First-principles data

AlInNSb(11-20) slab (space group R3m), t_film = 3.8 Å by PBE => electron affinity (EA) 3.56 eV